DFT results

## rutile germanium dioxide (P4<sub>2</sub>/mnm), complex formed by an antimony atom occupying a germanium lattice site and a gallium atom occupying a germanium lattice site, charge 0, atom: Ga with 6 O at 1.90 to 1.97 Å, part of the defect
r2SCAN results
ground-state Bader charge of Ga: 2.04 e

## molybdenum mononitride (MoN) (Pnma), gallium atom occupying a nitrogen lattice site
r2SCAN results
net Bader charge of gallium: -0.39 e
Ga magnetic moment: 0 Bohr magnetons
relaxation volume: 11.7 Å³
nearest Ga–Mo separation: 2.34 Å
nearest Ga–N separation: 2.87 Å